First-principles data

| Formula | Symmetry | Case | Method | Remark | Result |
|---|---|---|---|---|---|
| GeSi5N8 | Pm | -0.75% uniaxial strain along [001] | GGA-PBE | - | energy relative to the unstrained structure 0.595 meV/atom; longitudinal stress in uniaxial tension (+) or compression (−) -2.214 GPa |
| ZnInGaTe₄ | C2 | +3% (001) biaxial strain, out-of-plane dimension fixed | r²SCAN | doubtful | energy relative to the unstrained structure 12.67 meV/atom |
| InGa₂As₃ | I4̄m2 | under biaxial strain of -0.8% in the (001) plane | CHGNet 0.3.0 (machine-learned potential) | - | energy relative to the unstrained structure 0.253 meV/atom; average in-plane stress (tensile positive) -0.191 GPa |
| tetragonal BTO | P4mm | under biaxial strain of +0.8% in the (100) plane | PET-OMAD-S (machine-learned potential) | - | energy relative to the unstrained structure 1.039 meV/atom; average in-plane stress (tensile positive) 1.635 GPa |
| gamma-copper(I) chloride | - | under uniaxial strain of +4.5% in the [110] direction, other dimensions fixed | GFN1-xTB (tight binding) | - | energy relative to the unstrained structure 10.52 meV/atom; longitudinal stress in uniaxial tension (+) or compression (−) 3.548 GPa |
| BaPbZr₂O₆ | Pmm2 | uniaxial [100] strain of -1.2% | GGA-PBE | - | energy relative to the unstrained structure 1.444 meV/atom; longitudinal stress in uniaxial tension (+) or compression (−) -2.500 GPa |
| Ru₂PtAgAl | I4mm | under uniaxial strain of +4.5% in the [110] direction, other dimensions fixed | WC | doubtful | energy relative to the unstrained structure 27.25 meV/atom |
| Mg2TiO4 | P4122 | -1.5% biaxial strain in the (001) plane | rigid-ion Morse (force field) | - | energy relative to the unstrained structure 3.010 meV/atom; average in-plane stress (tensile positive) -2.992 GPa |
| TiSiO₄ (titanium orthosilicate) | Cmmm | uniaxial [001] strain of +4.5% | SevenNet-l3i5 (machine-learned potential) | - | energy relative to the unstrained structure 20.38 meV/atom; longitudinal stress in uniaxial tension (+) or compression (−) 15.22 GPa |
| AgAl | Pmmn | +1.2% biaxial strain in the (010) plane | EAM (force field) | doubtful: it relaxed to a cell whose proportions differ from the given one's by over 8% | energy relative to the unstrained structure 1.395 meV/atom; average in-plane stress (tensile positive) 1.050 GPa |
| CdHgSTe | P3m1 | under biaxial strain of +1.6% in the (0001) plane | r²SCAN | - | energy relative to the unstrained structure 3.311 meV/atom; average in-plane stress (tensile positive) 1.151 GPa |
| CdZn₂S₃ | I4̄m2 | +2% (001) biaxial strain, out-of-plane dimension fixed | GGA-PBE | - | energy relative to the unstrained structure 7.135 meV/atom; average in-plane stress (tensile positive) 2.512 GPa |
| CsKO | F4̄3m | under biaxial strain of +0.8% in the (111) plane | PBE+D3(BJ) | - | energy relative to the unstrained structure 0.013 meV/atom; average in-plane stress (tensile positive) -0.013 GPa |
| BaPbHf₂O₆ | P4/mmm | -4.5% (001) biaxial strain, out-of-plane dimension fixed | GGA-PBEsol | doubtful | energy relative to the unstrained structure 93.93 meV/atom |
| K₂PtC₂ | P3̄m1 | under biaxial strain of +4.5% in the (112̄0) plane | optB88-vdW | - | energy relative to the unstrained structure 46.86 meV/atom; average in-plane stress (tensile positive) 6.479 GPa |
| SnSi3C4 | P3m1 | +3% biaxial strain in the (0001) plane, other dimensions held | PET-OMat-S (machine-learned potential) | - | energy relative to the unstrained structure 28.19 meV/atom; average in-plane stress (tensile positive) 11.91 GPa |
| CrTiHfN₃ | P3m1 | under biaxial strain of +2% in the (0001) plane | SevenNet-0 (machine-learned potential) | - | energy relative to the unstrained structure 10.19 meV/atom; average in-plane stress (tensile positive) 7.997 GPa |
| Na₅Cl₄Br | R3̄m | under biaxial strain of -1.5% in the (0001) plane | PET-OMat-S (machine-learned potential) | - | energy relative to the unstrained structure 1.409 meV/atom; average in-plane stress (tensile positive) -0.648 GPa |
| Pd₂Ni₂GeSi | P6̄ | strained +1.8% in shear between [0001] and [11̄00] | SevenNet-l3i5 (machine-learned potential) | - | energy relative to the unstrained structure 0.732 meV/atom; shear stress τ 0.982 GPa |
| Nb8C3N5 | Amm2 | +2.25% uniaxial strain along [010], other dimensions held | MACE-MPA-0 (machine-learned potential) | - | energy relative to the unstrained structure 9.987 meV/atom; longitudinal stress in uniaxial tension (+) or compression (−) 12.46 GPa |
| Sc₂InAl₃N₆ | Amm2 | under biaxial strain of +2% in the (001) plane | PET-OMAD-S (machine-learned potential) | - | energy relative to the unstrained structure 8.328 meV/atom; average in-plane stress (tensile positive) 6.397 GPa |
| HfTi3O8 | C2/m | +1.2% biaxial strain in the (001) plane | GFN1-xTB (tight binding) | - | energy relative to the unstrained structure 2.069 meV/atom; average in-plane stress (tensile positive) 2.866 GPa |
| AlBN₂ | P3m1 | under biaxial strain of +4.5% in the (0001) plane | PET-MAD-S 1.6 (machine-learned potential) | - | energy relative to the unstrained structure 53.79 meV/atom; average in-plane stress (tensile positive) 20.85 GPa |
| Ge₇C | P3m1 | under biaxial strain of +0.8% in the (0001) plane | PET-MAD-S 1.6 (machine-learned potential) | - | energy relative to the unstrained structure 1.385 meV/atom; average in-plane stress (tensile positive) 1.362 GPa |
| ZrTiO₄ (zirconium titanate) | Cmmm | under uniaxial strain of +3% in the [001] direction, other dimensions fixed | rigid-ion Morse (force field) | - | energy relative to the unstrained structure 14.09 meV/atom; longitudinal stress in uniaxial tension (+) or compression (−) 12.60 GPa |
| wurtzite boron arsenide | P6₃mc | under biaxial strain of +2.4% in the (0001) plane | GFN1-xTB (tight binding) | - | energy relative to the unstrained structure 18.25 meV/atom; average in-plane stress (tensile positive) 8.838 GPa |
| Al₂NP | R3m | strained +3.38% in shear between [0001] and [11̄00] | PBE+D3(BJ) | - | energy relative to the unstrained structure 2.613 meV/atom; shear stress τ 1.634 GPa |
| KScO₂ | R3̄m | uniaxial [11̄00] strain of +1.5% | PET-MAD-S 1.6 (machine-learned potential) | - | energy relative to the unstrained structure 1.951 meV/atom; longitudinal stress in uniaxial tension (+) or compression (−) 2.988 GPa |
| ZnSiN₂ (zinc silicon nitride) | P3m1 | uniaxial [11̄00] strain of +1.6% | GGA-PBEsol | - | energy relative to the unstrained structure 2.097 meV/atom; longitudinal stress in uniaxial tension (+) or compression (−) 4.132 GPa |
| PtGe₃Se₃Te | P4/mmm | uniaxial [110] strain of +2% | GGA-PBEsol | - | energy relative to the unstrained structure 1.717 meV/atom; longitudinal stress in uniaxial tension (+) or compression (−) 1.358 GPa |
| Cu₂ZnSnS₄ (CZTS) | I4̄2m | uniaxial [001] strain of -2% | MACE-MPA-0 (machine-learned potential) | - | energy relative to the unstrained structure 1.004 meV/atom; longitudinal stress in uniaxial tension (+) or compression (−) -0.780 GPa |
| BiSb3Te6 | R3m | +1% uniaxial strain along [1-100] | SevenNet-l3i5+D3(BJ) (machine-learned potential) | - | energy relative to the unstrained structure 0.338 meV/atom; longitudinal stress in uniaxial tension (+) or compression (−) 0.337 GPa |